Crystal & Space group & Method & Result & experimental value \\
\hline
Mg2P2Se6 & R-3 & r2SCAN+rVV10 & volumetric mass density 4.06 g cm⁻³; E_compound − E_competing phases -94 meV/atom; cohesive energy 3.42 eV/atom & - \\
Ac6IrO12 & R-3 & r2SCAN meta-GGA & volumetric mass density 8.66 g cm⁻³; E_compound − E_competing phases 9 meV/atom; cohesive energy 6.34 eV/atom & - \\
Zr6CuBi2 & P-62m & r2SCAN meta-GGA & volumetric mass density 8.46 g cm⁻³; E_compound − E_competing phases -36 meV/atom; cohesive energy 5.10 eV/atom; D(E_F) 0.76 per eV per atom & - \\
DyCrTeO6 & P-31c & r2SCAN+U & volumetric mass density 6.60 g cm⁻³; E_compound − E_competing phases -11 meV/atom & - \\
CaAg4Al & Cmmm & revTPSS & volumetric mass density 7.03 g cm⁻³; D(E_F) 0.47 per eV per atom & - \\
V2OF5 & P1 & r2SCAN meta-GGA & volumetric mass density 3.53 g cm⁻³; E_compound − E_competing phases -2 meV/atom; cohesive energy 5.23 eV/atom & - \\
BeAl2SiN4 & Pc & r2SCAN+rVV10 & volumetric mass density 3.28 g cm⁻³; E_compound − E_competing phases 20 meV/atom; cohesive energy 5.97 eV/atom & - \\
BaPt2Sn2 & P2_1/m & r2SCAN meta-GGA & volumetric mass density 10.47 g cm⁻³; E_compound − E_competing phases -49 meV/atom; cohesive energy 4.85 eV/atom; D(E_F) 0.43 per eV per atom & - \\
BaCu4As2 & R-3m & r2SCAN meta-GGA & volumetric mass density 7.18 g cm⁻³; E_compound − E_competing phases 47 meV/atom; cohesive energy 3.73 eV/atom; D(E_F) 0.22 per eV per atom & - \\
SmMnSi2 & Cmcm & r2SCAN meta-GGA & volumetric mass density 6.05 g cm⁻³; E_compound − E_competing phases -11 meV/atom; D(E_F) 0.28 per eV per atom & - \\
CsEr2Cu3S5 & Cmcm & HSEsol & volumetric mass density 6.12 g cm⁻³; E_compound − E_competing phases -29 meV/atom & - \\
BaSrCeZrO6 & P-1 & r2SCAN meta-GGA & volumetric mass density 5.92 g cm⁻³; E_compound − E_competing phases 37 meV/atom; cohesive energy 6.54 eV/atom & - \\
Hf3ZrC2 & R-3m & r2SCAN meta-GGA & volumetric mass density 10.88 g cm⁻³; E_compound − E_competing phases 45 meV/atom; cohesive energy 7.44 eV/atom; D(E_F) 0.56 per eV per atom & - \\
NbSi & Pnma & r2SCAN meta-GGA & volumetric mass density 6.54 g cm⁻³; E_compound − E_competing phases 60 meV/atom; cohesive energy 6.14 eV/atom; D(E_F) 0.54 per eV per atom & - \\
tetradymite-type Sb2Te2Se & - & vdW-DF-cx & volumetric mass density 6.37 g cm⁻³; E_compound − E_competing phases -10 meV/atom; D(E_F) 0.00 per eV per atom & - \\
α-SrTa2O6 & - & r2SCAN meta-GGA & volumetric mass density 7.64 g cm⁻³; E_compound − E_competing phases -30 meV/atom; cohesive energy 7.16 eV/atom & - \\
TiVC2 & R-3m & r2SCAN meta-GGA & volumetric mass density 5.39 g cm⁻³; E_compound − E_competing phases 25 meV/atom; cohesive energy 6.91 eV/atom; D(E_F) 0.40 per eV per atom & - \\
BiSc3Te2 & R-3m & r2SCAN+D4 & volumetric mass density 6.39 g cm⁻³; E_compound − E_competing phases 5 meV/atom; D(E_F) 0.44 per eV per atom & - \\
C15 HfFe2 & Fd-3m & r2SCAN meta-GGA & volumetric mass density 11.09 g cm⁻³; E_compound − E_competing phases -111 meV/atom; cohesive energy 5.49 eV/atom; D(E_F) 0.47 per eV per atom & - \\
Cd3BeS4 & I-42m & r2SCAN meta-GGA & volumetric mass density 4.47 g cm⁻³; E_compound − E_competing phases 32 meV/atom; cohesive energy 3.23 eV/atom & - \\
cementite (Fe3C) & - & r2SCAN meta-GGA & volumetric mass density 7.75 g cm⁻³; E_compound − E_competing phases 157 meV/atom; cohesive energy 5.25 eV/atom; D(E_F) 0.59 per eV per atom & density = 7.68 g/cm³ (cohenite, 300 K) \\
MgHg2Se3 & Imm2 & r2SCAN meta-GGA & volumetric mass density 6.47 g cm⁻³; E_compound − E_competing phases 18 meV/atom; cohesive energy 2.35 eV/atom & - \\
K4RuO5 & C2 & r2SCAN meta-GGA & volumetric mass density 3.12 g cm⁻³; E_compound − E_competing phases 25 meV/atom; cohesive energy 3.87 eV/atom & - \\
DyNi4Si & Cmmm & r2SCAN meta-GGA & volumetric mass density 8.91 g cm⁻³; E_compound − E_competing phases -58 meV/atom; D(E_F) 0.58 per eV per atom & - \\